PtNiSi₂ (Pmc2₁), ε_biax = +3% in the (100) plane, all other strains zero by SevenNet-l3i5 (machine-learned potential) => strain energy E_s 26.89 meV atom⁻¹, half-trace of the in-plane stress tensor (compression negative) 9.842 GPa
Ge3Si (C2/m), +1.6% biaxial strain in the (100) plane by PET-OMAD-S (machine-learned potential) => strain energy E_s 5.394 meV atom⁻¹, half-trace of the in-plane stress tensor (compression negative) 2.393 GPa
ordered HgSe₀.₈Te₀.₂ (I4̄m2), -2% [001] uniaxial strain by PBEsol => strain energy E_s 0.701 meV atom⁻¹, σ (uniaxial, tension positive) -0.373 GPa
orthorhombic perovskite SrZrO₃ (Pnma), biaxial ε_∥ = +2.25%, (001) plane by SevenNet-l3i5+D3(BJ) (machine-learned potential) => strain energy E_s 11.13 meV atom⁻¹, half-trace of the in-plane stress tensor (compression negative) 5.544 GPa
ordered KCl₀.₅Br₀.₅ (R3̄m), biaxial ε_∥ = -3%, (0001) plane by r²SCAN+rVV10 => strain energy E_s 5.109 meV atom⁻¹, half-trace of the in-plane stress tensor (compression negative) -0.804 GPa
Janus SnSSe (P3m1), +0.5% biaxial strain in the (0001) plane by PBE+D3(BJ) => strain energy E_s 0.471 meV atom⁻¹, half-trace of the in-plane stress tensor (compression negative) 0.636 GPa
ordered BaZr₀.₅Ti₀.₅O₃ (P4/mmm), applied [001]–[110] shear of +1.5% by MACE-MPA-0 (machine-learned potential) => strain energy E_s 0.905 meV atom⁻¹, shear stress τ 1.363 GPa
SrPbTi₂O₆ (Pmm2), ε_biax = +2.4% in the (100) plane, all other strains zero by PBEsol => strain energy E_s 10.16 meV atom⁻¹, half-trace of the in-plane stress tensor (compression negative) 5.473 GPa